a free-standing (100) film of 6 cation layers cut from monoclinic (P21/c) Hf0.5Zr0.5O2, Hf and Zr in alternate planes, with 1 HF taken up on each face per 27 Å² cell / r2SCAN+rVV10 (remark: not checked against measurements) / effective coordination number (ECN) in cation layer 1 from the surface, top and bottom averaged 5.7 / effective coordination number (ECN) in cation layer 2 from the surface, top and bottom averaged 6.7 / effective coordination number (ECN) in cation layer 3 from the surface, top and bottom averaged 6.8
freestanding (111)-oriented HfO₂ thin film 4 cation layers thick, cut from the ferroelectric orthorhombic Pca2_1 phase, polar axis [001], positive face: F⁻ added, negative face: O → F, 1 each per 45 Å² / r2SCAN+rVV10 (remark: not checked against measurements) / effective coordination number in cation layer 1, counted from the positively polarized surface 5.8 / effective coordination number in cation layer 2, counted from the positively polarized surface 6.8 / effective coordination number in cation layer 3, counted from the positively polarized surface 6.8 / effective coordination number in cation layer 4, counted from the positively polarized surface 5.9
substrate-free ZrO₂ film 6 cation layers thick, cut parallel to the (001) plane of the tetragonal P42/nmc crystal, indexing cell 3.6 Å × 3.6 Å × 5.2 Å, HF uptake of 2 per 26 Å² per side / r2SCAN+rVV10 (remark: not checked against measurements; it may have no barrier to the lower form; only metastable) / effective coordination number (ECN) in cation layer 1 from the surface, top and bottom averaged 6.6 / effective coordination number (ECN) in cation layer 2 from the surface, top and bottom averaged 6.9 / effective coordination number (ECN) in cation layer 3 from the surface, top and bottom averaged 7.1